Calculated properties

H$_4$NiO$_2$F$_2$ (C2/m, monoclinic) by LAK -> onset of strong absorption (10 per μm) 6.812 eV, reflectance at 589 nm 4.602 %, refractive index at 589 nm 1.546, extinction coefficient at 589 nm 0.000, refractive index at 193 nm 1.765, extinction coefficient at 193 nm 0.051
GaIn$_3$AlN$_5$ (Imm2, orthorhombic) by PBEsol -> lowest optical phonon at the zone centre (negative if imaginary) 82.54 cm⁻¹
Mg$_2$InSbO$_6$ (R3, rhombohedral), -2% [0001] uniaxial strain by PBEsol -> onset of strong absorption (10 per μm) 3.483 eV, reflectance at 589 nm 13.32 %, refractive index at 589 nm 2.149, extinction coefficient at 589 nm 0.000, refractive index at 193 nm 2.024, extinction coefficient at 193 nm 0.699
Ti3SiO (Pm-3m) by PBEsol (remark: without LO-TO splitting) -> highest zone-center phonon frequency 650 cm⁻¹
Sn$_4$S$_3$Te (Cmmm, orthorhombic) by WC -> calculated band gap 0.00 eV
PtInGa (P4/nmm, tetragonal) by PET-OMat-S (machine-learned potential) -> formation energy -0.52 eV per atom
C$_5$H$_{10}$CdN$_4$O$_4$S$_2$ (P2$_1$2$_1$2$_1$, orthorhombic), at 2 GPa by rVV10 -> volume 10.2 Å³ per atom
RbInAs (C2/m) by r2SCAN -> lowest optical phonon at the zone centre (negative if imaginary) 58.58 cm⁻¹